| crystal | system | theory | remark | result |
|---|---|---|---|---|
| Ge wet-etch step modeled by Ge-Ge cleavage of the GeH2(GeH3)-GeH3 cluster with HF in water | reactants plus 4 explicit H2O, etchant conc. 1 M, direct non-adduct route | r2SCAN-D4/SMD//B3LYP-D4 | this method missed its lab check; the change with temperature is unreliable; a structure keeps a stray imaginary mode; ωB97M-V's barriers for Ge and SiGe are far above those from measured etch rates | log10 of the pseudo-first-order Eyring rate constant per bond in s⁻¹ at 80 °C and 1 mol/L etchant -10.2 |
| bare TiN(100) | Cl atom (in AlCl2; bonded to Al, and to Ti of the surface; one of 2 alike) of the adsorbed product of the step AlCl3 → AlCl2* + Cl*, coverage 0.86 per nm² | r2SCAN+rVV10 | the product may have lower forms | Cl–Al bond length 2.20 Å; Cl–Ti bond length to the surface 2.68 Å; height relative to the topmost heavy atom of the surface before adsorption 2.6 Å |
| H interstitial in an amorphous In-Sn mixed oxide (In:Sn = 1:1 by moles of metal) | H in a hydroxyl, charge state q = -1, hydroxyl O attached to Sn at 2.04 Å and to In at 2.13 Å, next O 1.57 Å from this H | r²SCAN | a learned potential made the glass; this method's wavenumbers just missed their lab check | O-H stretching mode frequency (harmonic) 2979 1/cm; R_O-H 1.002 Å; Bader charge on H 0.64 e |
| atomic C on CO-precovered Ir(211) (9.1 CO/nm²) | slab area 1.09 × 10⁻¹⁴ cm² per cell | rev-vdW-DF2 | - | minimum adsorbate–surface C–Ir distance 2.00 Å |